First-principles data

Calculations on Zr3S2Se4 [R3] (+2% strain applied along the [0001] axis) with HSE06+D3 yield a mean atomic volume of 25.6 A^3/atom. With DFT-PBEsol, we obtain for In5NP2As2 [R3m] (-0.8% isotropic strain within the (0001) plane) a mean atomic volume of 24.1 A^3/atom. Calculations on CdGa4Bi4O [R3m] with MACE-MPA-0 (machine-learned potential) yield a mean atomic volume of 29.3 A^3/atom. With DFT-HSE06, we obtain for CsBrF2 [P63/mmc] a mean atomic volume of 32.3 A^3/atom. Calculations on InGa4Sb5 [I-4m2] with DFT-HSE06 yield a mean atomic volume of 30.1 A^3/atom. Calculations on CsRb2InBrCl3 [Pm] with DFT-HSE06 yield a mean atomic volume of 39.3 A^3/atom. With DFT-r2SCAN, we obtain for InGaTe2 [I4/mcm] (-1.5% strain applied along the [100] axis) a mean atomic volume of 30.5 A^3/atom. With DFT-r2SCAN, we obtain for PtIr2Cu3 [P-6m2] a mean atomic volume of 13.3 A^3/atom. Calculations on Rh3PdGa2 [P-3m1] with PET-OMat-S (machine-learned potential) yield a mean atomic volume of 14.4 A^3/atom. Calculations on Co2AuIn [P4/mmm] with MACE-MPA-0 (machine-learned potential) yield a mean atomic volume of 15.0 A^3/atom. With mBEEF, we obtain for AgBiO2 [P2_1/m] a mean atomic volume of 18.8 A^3/atom. With DFT-r2SCAN, we obtain for AgZrPO5 [C2/c] a mean atomic volume of 13.3 A^3/atom.